low quartz (silicon dioxide), Se incorporated on the O sublattice, charge +1, spin 1/2, about C1 symmetry, nucleus: O with 2 Si at 1.59 to 1.64 Å, 3.0 Å from the atom with the most spin
functional: PBEsol on HSE06 geometries
isotropic ¹⁷O hyperfine coupling a: -0.68 MHz
axial ¹⁷O hyperfine coupling b (A∥ = a + 2b): -4.69 MHz
quadrupole coupling eQVzz/h of ¹⁷O: -5.01 MHz
net spin on the atom (in its Voronoi cell): 0.029 electrons